Simulation summary

Calculations on the band of the Ge-Si stretch of SiH2 bonded to C and Ge (one mode per cell) at the reacting site after the step SiH3CH3(g) → SiH2CH3* + H* (at neighbouring atoms of two dimers in one row (bare Ge and bare Ge)) on pristine Si(001)(2×1) (cell covering 2.4 square nanometres) with PBEsol (remark: the product may have lower forms) yield an average length of the stretching bonds of 2.378 Å.
Calculations on the band of the O-H stretch of weakly hydrogen-bonded OH bonded to Si (4 modes per cell) on hydroxylated α-cristobalite SiO2(101) (single silanols, 4.9 OH/nm²) (cell covering 1.6 square nanometres) with HSE06-D3(BJ) yield an average length of the stretching bonds of 0.964 Å.